{"formula": "reaction Ir(hfac)(CO)2* + H* → Ir(CO)2* + Hhfac* on Ir(211)", "case": "Hhfac: hexafluoroacetylacetone (enol), hfac: hexafluoroacetylacetonate", "xc": "rev-vdW-DF2", "remark": "this method puts whole depositions too far uphill", "ΔE_r (each adsorbed species calculated separately) [eV]": -0.38}